## supported Ta_6 cluster on bare β-phase Si<sub>3</sub>N<sub>4</sub>(0001), lowest-energy structure found, unreacted with the surface
r2SCAN+rVV10 results
remark: this method missed its lab check; an atom lies within the surface; the intact adatom is only metastable; rests on an intact structure that is metastable against reacting with the surface; the surface is metastable, as it has a lower form; the flat form isn't level
ΔE for detaching one adatom to infinite separation on the surface: -1.90 eV

## hydroxylated MgO(111), with 13.1 bridging OH per nm², band of the symmetric C-H stretch of CH3 bonded to N (one mode per cell) at the reacting site after the step O-H* + Hf(NMe2)4 → O-Hf(NMe2)3* + HNMe2, 0.9 nm² cell
PBEsol results
remark: the product may have lower forms
average length of the stretching bonds: 1.114 Å

## a-In–Ga–Zn–O with cation ratio In:Ga:Zn = 2:1:3, no defects
r2SCAN with semicore states results
remark: such values missed their lab check; a learned potential made the glass
¹⁷O ⟨abs(C_Q)⟩ (mean over 7 quenched cells): 3.11 MHz
smallest site-averaged ¹⁷O C_Q magnitude among 7 quenched models: 2.89 MHz
average magnitude of the ¹⁷O quadrupole coupling constant C_Q, highest of 7 melt-quenched structures: 3.20 MHz
1σ configurational spread of the mean ¹⁷O quadrupole coupling magnitude C_Q among 7 quenched configurations: 0.11 MHz
average absolute ⁶⁷Zn quadrupole coupling constant C_Q over 7 quenched models: 22.1 MHz
lowest average absolute ⁶⁷Zn quadrupole coupling constant C_Q of 7 quenched models: 19.6 MHz

## a-In–Ga–Zn–O with cation ratio In:Ga:Zn = 2:3:1, Ga atom (bonded to 5 O; 2.58 Å from the defect) at interstitial H (charge +1; as a hydroxyl; nearest metals Ga at 2.6 Å, Ga at 2.6 Å, In at 2.7 Å, Zn at 2.8 Å and Ga at 2.8 Å)
r2SCAN results
remark: not checked against measurements; a learned potential made the glass; includes a lasting rearrangement of the glass; without the cell's charged background, about 0.2 eV higher per unit of positive charge; with the core hole its sign may differ
initial-state chemical shift of the Ga 1s binding energy from its mean in the defect-free film: -0.15 eV
initial-state Ga 1s core-level binding energy shift relative to the same atom in the defect-free structure: 0.25 eV

## gas-phase reaction Mo(CO)5(CNMe) → Mo(CO)5 + CNMe, CNMe: methyl isocyanide
a collision-limit estimate on ωB97M-V//PBE0-D3(BJ) results
remark: not checked against measurements
log₁₀ of the upper-bound high-pressure-limit rate coefficient in s⁻¹ at 200 °C: -1.2
log₁₀ of the upper-bound high-pressure-limit rate coefficient in s⁻¹ at 300 °C: 2.1
log₁₀ of the upper-bound high-pressure-limit rate coefficient in s⁻¹ at 400 °C: 4.5

## CH<sub>3</sub>CH<sub>2</sub>CHCH<sub>2</sub>* → CH<sub>3</sub>CHCHCH<sub>2</sub>* + H* on Ir(100)
rev-vdW-DF2 results
remark: this method missed its lab check
barrier height from the adsorbed reactant to the transition state: 0.29 eV
apparent activation energy relative to the gas-phase reactant: -1.49 eV

## surface reaction RhCl(PF₃)₂(ads) + Al(ads) → Rh(PF₃)₂(ads) + AlCl(ads) on Rh(111) bearing 11.4 preadsorbed Al per nm², in-plane cell area 1.57 nm²
optB88-vdW//rev-vdW-DF2 results
remark: the same calculation in rev-vdW-DF2 missed its lab check on clean surfaces' barriers; the surface itself rearranges; the layer rearranges into a lower form than its reference; an adsorbed state may be short-lived; it may split as it lands; the layer has a lower arrangement that the search missed; the layer rearranges into a higher form than its reference, and a lower one may exist; the search may have missed a lower arrangement of the layer; no saddle, as the path falls straight to the products
top of the proposed energy profile, referenced to the individually adsorbed reactants: 0.19 eV

## vacuum-separated Hf<sub>0.5</sub>Zr<sub>0.5</sub>O<sub>2</sub> (-111) slab containing 6 cation layers and constructed from the monoclinic structure (space group P21/c), Hf and Zr in alternate planes, with 2 H2O taken up on each face, doped with 1 Sr for Hf and 1 O vacancy per 44 Å² cell, dopants in the outermost cation layer at the face with the higher vacuum level before doping
PBEsol on r2SCAN+rVV10 geometries results
remark: not checked against measurements; sensitive to the arrangement of H
change in vacuum level difference upon doping (initially higher-E<sub>vac</sub> face minus initially lower-E<sub>vac</sub> face): -0.75 eV

## c-diindium trioxide, Sr<sub>In</sub>, at the 8a Wyckoff position with 6 O nearest neighbours, average distance 2.18 Å
r2SCAN with HSE06 band edges results
remark: a further charge may be stable; this method missed its lab check
maximum stable charge state, q<sub>max</sub>: 1 e
lower limit of the stable charge states: -1 e

## calcium difluoride in Fm-3m, diffusion of the Zn<sub>Ca</sub>-V<sub>Ca</sub> complex, path: the lowest for long-range travel, charge -2
PBEsol results
remark: a rival form or path lies close; not checked against measurements
lowest eigenvalue of the saddle-point elastic dipole tensor relative to the orientation-averaged ground state (positive for lattice expansion): 1.0 eV
second-largest eigenvalue of the migration dipole tensor P<sub>sad</sub> − ⟨P<sub>gs</sub>⟩, ground state averaged over its orientations, positive sign for dilation: 8.0 eV
maximum eigenvalue of the elastic dipole difference P<sub>saddle</sub> − ⟨P<sub>gs</sub>⟩, with ⟨ ⟩ the average over orientations (positive = expansive): 12.5 eV

## an adlayer of CH3CH(CH2)CH3 on Al/Cu-terminated η2-CuAl(001) (axes b < c < a), 1.23 nm² cell
rev-vdW-DF2 results
WF at 3.2 per nm²: 4.22 eV
average QTAIM (Bader) charge per adsorbate at 3.2 nm⁻²: -0.72 e
WF at 4.1 per nm²: 4.43 eV
average QTAIM (Bader) charge per adsorbate at 4.1 nm⁻²: -0.70 e
WF at 4.9 per nm²: 4.34 eV
average QTAIM (Bader) charge per adsorbate at 4.9 nm⁻²: -0.69 e

## reaction Pt(acac)2(g) + 3/2 SiH(CH3)3(g) → Pt(s) + 3/2 SiH3OC(CH3)(CHC(CH3)(O))(g) + 1/2 CH3C(CH2)OH(g) + 5/2 C2H4(g) + 1/2 HCHO(g), acac: acetylacetonate
RPBE//rev-vdW-DF2 results
remark: this method missed its lab check, putting depositions too far uphill
ZPE-uncorrected reaction energy (electronic energies only): 3.18 eV
free energy of reaction, ΔG<sub>r</sub>, at 200 °C and a partial pressure of 1 bar for each gas: 0.98 eV
free energy of reaction, ΔG<sub>r</sub>, at 300 °C and a partial pressure of 1 bar for each gas: 0.59 eV
free energy of reaction, ΔG<sub>r</sub>, at 400 °C and a partial pressure of 1 bar for each gas: 0.20 eV

## 0.5 ML O(3-fold hollow)/Mo(110)-(2×1), surface Mo atom (bonded to 2 O and 10 Mo, and to Cl of the adsorbate; 1.1 Å below the adsorbate-free surface's top heavy atom; one of 2 alike) beside reacted WCl5 (split into Cl4W (on Mo and O) and Cl (on Mo)), surface concentration Γ = 0.89 nm⁻²
r2SCAN on r2SCAN+rVV10 geometries results
remark: other products may be lower
net Bader charge of the molybdenum atom in the ground state: 0.69 e
Bader charge of Mo with the core hole (hole charge included): 0.22 e
spread of the Mo 3d5/2 initial-state shifts across like atoms (highest minus lowest): 0.13 eV

## bare (10-10)-oriented AlN surface, ordered monolayer of the sulfonic acid C8H18O3S (R-SO3H → RSO3* + H*, R = octyl, H* on a surface anion), packing density 4.32 molecules/nm², 2 per supercell
r2SCAN+rVV10 on rev-vdW-DF2 geometries results
remark: not checked against measurements
reaction energy per molecule relative to the uncoated surface and gas-phase molecules (negative = favorable): -5.22 eV

## N<sub>2</sub>H<sub>4</sub> adsorbed on Cl-terminated Ge(100)-(2×1) with one Cl per dimer atom, molecular adsorption, coverage 0.78 nm⁻²
ωB97M-V//r2SCAN+rVV10 results
remark: not checked against measurements
adsorption energy (negative if bound): -0.59 eV

## amorphous In-Ga oxide (In:Ga = 1:2), Ga atom (bonded to 4 O; 3.67 Å from the defect) at interstitial H (charge -1; as a hydroxyl; nearest metals Ga at 2.5 Å, Ga at 2.5 Å, Ga at 2.5 Å, Ga at 2.6 Å and In at 2.8 Å)
r2SCAN results
remark: such values missed their lab check; a learned potential made the glass; metals trap two of the electrons, and in HSE06 such forms are almost never as stable as charge +1; includes a lasting rearrangement of the glass
⁷¹Ga C_Q: 14.5 MHz
quadrupolar asymmetry parameter η<sub>Q</sub>: 0.12